DFT results

Calculations on an O atom (bonded to 1 In, 1 Ga and 1 Zn at 1.81 to 2.20 Å) in underdense amorphous InGaZnO4 of density 5.24 g/cm³ (undefected host, quenched structure no. 1) with r2SCAN (remark: such values missed their lab check; a learned potential made the glass) yield a ¹⁷O quadrupole coupling constant (C_Q) of 3.36 MHz and an asymmetry parameter η of the electric field gradient tensor of 0.68.